KMoO3 in Pm-3m; DFT-r2SCAN; lowest plasma energy ħω_p over all polarisations 5.08 eV; α_sol (flat surface) 36 %; −Re(ε)/Im(ε) at a wavelength of 633 nm 3.89; reflectivity at 633 nm 78 %; luminous transmittance in daylight (10 nm film) 97 %; ΔR between polarizations at 633 nm 0 points
Ti2O3F in C2/m; r²SCAN+rVV10; lowest plasma energy ħω_p over all polarisations 1.08 eV; α_sol (flat surface) 69 %; −Re(ε)/Im(ε) at a wavelength of 633 nm 0.95; reflectivity at 633 nm 33 %; ΔR between polarizations at 633 nm 74 points
MgIrAl2 in Cmcm, wavelength: 532, thickness: 10; DFT-PBEsol; lowest plasma energy ħω_p over all polarisations 2.86 eV; reflectivity at 532 nm 54 %; −Re(ε)/Im(ε) at a wavelength of 532 nm 0.25; L* colour parameter 80; a* (CIE 1976 L*a*b*) 3; b* (yellowness/blueness) 8
Li2AuIn in F-43m; DFT-r2SCAN; lowest plasma energy ħω_p over all polarisations 7.57 eV; α_sol (flat surface) 17 %; −Re(ε)/Im(ε) at a wavelength of 633 nm 4.45; reflectivity at 633 nm 90 %; luminous transmittance in daylight (10 nm film) 61 %
NaAl5Ge in P4/nmm, wavelength: 633, thickness: 10; r²SCAN+rVV10; lowest plasma energy ħω_p over all polarisations 1.00 eV; intermediate-to-maximum principal plasma frequency ratio 1; reflectivity at 633 nm 67 %; −Re(ε)/Im(ε) at a wavelength of 633 nm 0.00; L* colour parameter 88; a* (CIE 1976 L*a*b*) -1
BaPdAl3 in I4mm, wavelength: 633, thickness: 10; DFT-PBEsol; lowest plasma energy ħω_p over all polarisations 4.25 eV; intermediate-to-maximum principal plasma frequency ratio 1; reflectivity at 633 nm 62 %; −Re(ε)/Im(ε) at a wavelength of 633 nm 0.66; L* colour parameter 80; a* (CIE 1976 L*a*b*) 1
Mg8Mo5Pd7 in P4/mmm, wavelength: 633, thickness: 10; DFT-PBEsol; lowest plasma energy ħω_p over all polarisations 3.14 eV; intermediate-to-maximum principal plasma frequency ratio 1; reflectivity at 633 nm 66 %; −Re(ε)/Im(ε) at a wavelength of 633 nm 0.64; L* colour parameter 83; a* (CIE 1976 L*a*b*) 1
Lu2YS4 in Cmmm, wavelength: 633, thickness: 10; DFT-PBEsol; lowest plasma energy ħω_p over all polarisations 3.67 eV; width of the transparency window above the lowest plasmon 0.99 eV; reflectivity at 633 nm 12 %; −Re(ε)/Im(ε) at a wavelength of 633 nm 0.00; L* colour parameter 49; a* (CIE 1976 L*a*b*) -3